DFT results

Cd3HgZn2Se6 in P3m1, constrained to the Cd3HgZn2S6 lattice | LC-ωPBE | calculated electronic band gap 6.18 eV
Si2GeSn in Cm | HSE06 | calculated electronic band gap 0.00 eV
Sc3ZnAl2 in P4/mmm, -3% biaxial strain in the (110) plane | SCAN+rVV10 | calculated electronic band gap 0.00 eV
antifluorite dimagnesium carbide, under biaxial strain of +2.25% in the (110) plane | HSE06 | calculated electronic band gap 1.29 eV
Rb2TeO4 in I4/mmm | PBEsol0 | calculated electronic band gap 3.60 eV
Mg4Bi2O in I4/mmm | HSE06 | calculated electronic band gap 0.27 eV
BrCl in Cmcm, +0.5% biaxial strain in the (100) plane | PBE0 | calculated electronic band gap 3.92 eV
TaWN in P31m, constrained to the TaNbN lattice | HSE06 | calculated electronic band gap 0.00 eV
HfZrTiSeS5 in Cm | HSE06+D3(BJ) | calculated electronic band gap 0.91 eV
BaZrF6 in Cmme, +1.5% biaxial strain in the (001) plane | r²SCAN | calculated electronic band gap 7.11 eV
TiGeP2O in Cc | CAM-B3LYP+SOC | calculated electronic band gap 4.09 eV
Li2Cu3Ni3 in Fmmm | HSE06 | calculated electronic band gap 0.00 eV